Simulation summary

formula, space group, theory, lattice constant a [Å], lattice constant c [Å], density [g/cm³], mean distance to the nearest neighbour [Å]
MgRu2Al3, No. 123, r2SCAN, 3.074, 9.347, 5.781, 2.595